Calculated properties

According to rev-vdW-DF2, the band of the skeletal bend at C bonded to O and Ru (mixed with the skeletal bend at Ru bonded to seven C and O; the 3rd highest in wavenumber of 3 such; one mode per cell) at the reacting site before the step O-Ru(C5H5)(CO)2* + H2O → O-Ru(OH)(CO)2* + CpH (earlier: RuCpEt(CO)2 binds at O-H and loses Et as C2H6) on α-cristobalite SiO$_2$(101) surface with 4.9 single silanol groups per nm² (1.6 nm² per periodic cell) (remark: not checked against measurements) has a per-cell infrared absorption intensity for light polarized normal to the surface of 5.4 km/mol.